| Formula | Symmetry | Case | Method | Remark | Result |
|---|---|---|---|---|---|
| TiCo4Ni | #216 | - | rev-vdW-DF2 | - | mean atomic volume 12 Å³/atom |
| C3NH5I | - | isolated sheet, using the C3NH5Br cell parameters | r2SCAN | doubtful: two programs disagree under PBEsol | me* 5.49 mₑ |
| Mn2FeSi | F-43m | - | r2SCAN | - | electronic DOS in a window of about ±0.2 eV centered on the Fermi energy 0.438 states/eV per atom; average vF 4.407 10⁵ m/s; spin polarization ratio near the Fermi energy 13.08 %; highest spin magnetic moment among all atomic sites 3.185 μ_B |
| WMo5N3 | #156 | under biaxial strain of +2% in the (0001) plane | r2SCAN | - | unit-cell parameter a 2.937 angstrom; lattice constant c 14.76 angstrom; density ρ 10.63 g/cm³; average nearest-neighbor distance 2.157 angstrom; d_min(N–first shell) 2.152 angstrom; distance from N to its farthest first-shell neighbor 2.175 angstrom |
| MgSnSe2 | #129 | - | HSE06 | doubtful | energy at which optical absorption first reaches 10 per micrometre 1.038 eV; k at 589 nm 2.227 |
| TiPd2O6 | #162 | - | mBEEF | - | mean atomic volume 10 Å³/atom |
| RuMo4Ni | #156 | - | r2SCAN | - | electronic DOS in a window of about ±0.2 eV centered on the Fermi energy 0.869 states/eV per atom |
| Na3AlF6 | I4/mmm | at 10 GPa | HSE06 | doubtful | reciprocal of the direction-averaged inverse hole effective mass 4.492 mₑ |
| Mn3Fe3PdNi | #63 | - | r2SCAN | - | net magnetic moment μ 2.6 Bohr magnetons per atom |
| Na3PS4 | #31 | using the Na3PSe4 cell parameters | MS0 | doubtful | reciprocal of the direction-averaged inverse hole effective mass 3.206 mₑ |
| ZrCuGa | P63/mmc | - | PBEsol | - | electronic DOS in a window of about ±0.2 eV centered on the Fermi energy 0.791 states/eV per atom |
| LaCoNb2O7Br | #123 | +1.5% (001) biaxial strain, out-of-plane dimension fixed | TASK | - | net magnetic moment μ 0.2 Bohr magnetons per atom |
| TiPtAl2 | #11 | - | HSE12s | - | theoretical band gap 0.0 eV |
| B1 LaN | - | pressure: 9 GPa | PBEsol | - | theoretical band gap 0.0 eV |
| Ta7Si | #139 | - | MACE-MPA-0 (machine-learned potential) | without LO-TO splitting | top zone-centre optical mode 233 cm-1 |
| Cd3Zn3Se5Te | #156 | +1.6% (0001) biaxial strain, out-of-plane dimension fixed | GLLB-SC | - | reciprocal of the direction-averaged inverse hole effective mass 0.296 mₑ |